Simulation summary

Within r2SCAN ΔSCF on HSE06+D3(BJ) geometries, an Al atom (bonded to 4 O at 1.68 to 1.84 Å; 1.7 Å from the defect's centre; 2.4 Å into the amorphous Al2O3 from the interface) at an O dangling bond (backed by two Al) (charge -1; 1.5 Å into the amorphous Al2O3 from the interface) in a stack of a-Al2O3-coated WSe2 monolayer (remark: atoms' shifts narrowly missed their lab check; one small model of the interface; the frozen core made Al's shifts 12% off in test molecules) is found to have an E_B − ⟨E_B⟩ for Al 2p (average taken inside the amorphous Al2O3 without the defect) of -0.81 eV.